Computed values

ReV7 [I4/mmm, no. 139]
functional: PET-OMat-S (machine-learned potential)
bulk modulus: 193 GPa

CdLi4N2 [R-3m, no. 166]
functional: PET-OMat-S (machine-learned potential)
bulk modulus: 62 GPa

PdNiCo2Zr8 [P422, no. 89]
functional: PET-OMat-S (machine-learned potential)
bulk modulus: 111 GPa

Y5SbBi4 [Immm, no. 71]
functional: SevenNet-l3i5 (machine-learned potential)
bulk modulus: 55 GPa

Ra2CdSeO6 [Fm-3m]
functional: PET-MAD-S 1.6 (machine-learned potential)
bulk modulus: 110 GPa

SnGeSi4 [I-4m2, no. 119]
functional: PET-OMat-S (machine-learned potential)
bulk modulus: 70 GPa

Al5P2AsSb2 [I-4m2]
functional: DFT (PBEsol)
bulk modulus: 69 GPa

GaKGe [P6_3/mmc, no. 194]
functional: DFT (PBEsol)
bulk modulus: 32 GPa

BAl4As4Sb [Imm2]
functional: DFT (PBEsol)
bulk modulus: 74 GPa

GaRhTiMg [F-43m, no. 216]
functional: DFT (PBEsol)
bulk modulus: 143 GPa

RuCaO4 [I4_1/a, no. 88]
functional: MACE-MPA-0 (machine-learned potential)
bulk modulus: 62 GPa

PdAg7 [Fm-3m]
functional: DFT (PBEsol)
bulk modulus: 129 GPa

NiPd2Ag2 [P2/m, no. 10]
functional: EAM (force field)
bulk modulus: 148 GPa

RuTa5 [C2/m, no. 12]
functional: DFT (PBEsol)
bulk modulus: 231 GPa

PdPt3S4 [Fmmm]
functional: PET-OMAD-S (machine-learned potential)
bulk modulus: 126 GPa

Hg5Ir2 [C2/m, no. 12]
functional: hybrid DFT (HSE06)
bulk modulus: 90 GPa

SnMgAg2S3Se [Cm, no. 8]
functional: DFT (PBEsol)
bulk modulus: 58 GPa

BaLaAg2Zn2 [P-3m1]
functional: DFT (PBEsol)
bulk modulus: 46 GPa

Ba2ScAsO6 [Fm-3m]
functional: PET-OMat-S (machine-learned potential)
bulk modulus: 143 GPa

CuNiMg [Imma, no. 74]
functional: PET-OMat-S (machine-learned potential)
bulk modulus: 111 GPa

In4IrPdLa2 [Amm2, no. 38]
functional: hybrid DFT (HSE06)
bulk modulus: 83 GPa

Al2LiY3 [P4/mmm, no. 123]
functional: hybrid DFT (HSE06)
bulk modulus: 48 GPa

GaAgRhCa2 [Imm2, no. 44]
functional: MACE-MPA-0 (machine-learned potential)
bulk modulus: 52 GPa

Ga2NiRuCa [I-4m2, no. 119]
functional: hybrid DFT (HSE06)
bulk modulus: 86 GPa

Sr2SbBr [P4/mmm, no. 123]
functional: SOGGA
bulk modulus: 31 GPa

SrBaPH [P6_3mc, no. 186]
functional: PET-OMat-S+D3(BJ) (machine-learned potential)
bulk modulus: 33 GPa

Mg4Se3Te [Cm]
functional: PET-MAD-S 1.6 (machine-learned potential)
bulk modulus: 44 GPa

AgCu5 [P4/mmm]
functional: DFT (PBEsol)
bulk modulus: 156 GPa

Ti3W5 [Im-3m]
functional: DFT (PBEsol)
bulk modulus: 234 GPa

Nb2ZrCN2 [I4/mmm, no. 139]
functional: MACE-MPA-0 (machine-learned potential)
bulk modulus: 291 GPa

Zn2IrMg [P4/mmm, no. 123]
functional: SevenNet-0 (machine-learned potential)
bulk modulus: 129 GPa

CsHI2 [C2/c, no. 15]
functional: DFT (LDA)
bulk modulus: 10 GPa